Calculated properties

harmonic transition-state theory on r2SCAN+rVV10//rev-vdW-DF2 predicts that dmbd release from adsorbed Ru(dmbd)(CO)$_{3}$, Ru(dmbd)(CO)$_{3}$* → Ru(CO)$_{3}$* + dmbd*, on Ru(0001) at a NH precoverage of 7.5 nm⁻² (1.59 nm² cell, dmbd: 2,3-dimethylbutadiene) (remark: the same calculation in rev-vdW-DF2 missed its lab check on clean surfaces' barriers; the layer has a lower arrangement that the search missed; a lower path may have been missed; only an estimate, as no saddle converged; may be too fast, as any rise to the separated fragments isn't counted) has a log₁₀ of the reaction probability per gas-surface collision at 300 °C, without blocking by the layer of 0.0.
harmonic transition-state theory on RPBE//rev-vdW-DF2 predicts that the reaction Rh(acac)(CO)2* → Rh(CO)2* + acac* on Rh(211) precovered with 11.2 B per nm² (1.78 nm² cell, acac: acetylacetonate) (remark: no saddle, and the path may rise further; may be too fast, as any rise to the separated fragments isn't counted) has a log10 of the reactive sticking coefficient at 300 °C of -4.0.
harmonic transition-state theory on RPBE//rev-vdW-DF2 predicts that SiH$_{3}$CH$_{3}$* dissociation to SiH$_{2}$CH$_{3}$* + H* over Ti-precovered (17.6 nm⁻²), Si-terminated C54-TiSi$_{2}$(111) (surface cell area 1.36 nm²) (remark: the program warned about an electronic state) has a log10 of the reactive sticking coefficient at 300 °C of 0.0.
harmonic transition-state theory on rev-vdW-DF2 predicts that SiHCl$_{3}$(ads) → SiCl$_{3}$(ads) + H(ads) on NbSi$_{2}$(10$\bar{1}$2) (Si termination, Cl precoverage 9.1 nm⁻²) (surface cell area 1.53 nm²) (remark: this method missed its lab check on clean surfaces' barriers; the layer has a lower arrangement that the search missed; the surface itself rearranges; counts from the reactant's rearranged layer; the top may be too high, as its layer is in a higher form than the reactant's; the search may have missed a lower arrangement of the layer; may include a further rebuilding of the surface; may be too fast, as any rise to the separated fragments isn't counted) has a log₁₀ of the reaction probability per gas-surface collision at 300 °C, without blocking by the layer of -15.7.
harmonic transition-state theory on rev-vdW-DF2 gives the reaction SiHCl3* → SiHCl2* + Cl* on Si-terminated Mo3Si(110) precovered with 3.7 PF3 per nm² (1.35 nm² cell) (remark: this method missed its lab check on clean surfaces' barriers; a lower path, on which other bonds change too, may exist; any barrier to entering the layer is left out) a log₁₀ of the reaction probability per gas-surface collision at 300 °C, without blocking by the layer of -5.5.
harmonic transition-state theory on rev-vdW-DF2 gives the reaction CH3CH2I* → CH3CHI* + H* on Mo(110) precovered with 1.7 PhEt per nm² (1.75 nm² cell, PhEt: ethylbenzene) (remark: this method missed its lab check on clean surfaces' barriers; the barrier may be far too high, as the path may not begin at the reactant's lowest pose; the layer rearranges into a higher form than its reference, and a lower one may exist; the search may have missed a lower arrangement of the layer; the path may rise further; any barrier to entering the layer is left out; only an estimate, as no saddle converged; further bonds break past the saddle) a log₁₀ of the reaction probability per gas-surface collision at 300 °C, without blocking by the layer of -6.6.
harmonic transition-state theory on RPBE//rev-vdW-DF2 predicts that the elementary step Si$_{2}$Cl$_{6}$* → SiCl$_{2}$SiCl$_{3}$* + Cl* on the Cl-precovered (8.1 per nm²) Si-terminated CoSi$_{2}$(111) surface (surface cell area 1.12 nm²) (remark: the saddle has no imaginary mode on a rigid slab; the surface itself rearranges; the layer rearranges into a higher form than its reference, and a lower one may exist; the saddle is mainly another motion than the bond's breaking; may be too fast, as any rise to the separated fragments isn't counted) has a log₁₀ of the reaction probability per gas-surface collision at 300 °C, without blocking by the layer of -55.2.
harmonic transition-state theory on RPBE//rev-vdW-DF2 gives the elementary step Si$_{2}$H$_{6}$* → 2 SiH$_{3}$* on a NiSi(111) slab exposing both Ni and Si and precovered with 8.6 CO/nm² (surface cell area 1.16 nm²) (remark: the saddle has no imaginary mode on a rigid slab; the surface itself rearranges; the layer rearranges into a higher form than its reference, and a lower one may exist; DFT didn't follow the whole path) a log₁₀ of the reaction probability per gas-surface collision at 300 °C, without blocking by the layer of -35.7.